Calculated properties

Crystal & Space group & Theory & Volume per atom [Å³/atom] \\
\hline
SiSn & P63mc, hexagonal & r2SCAN & 27.2 \\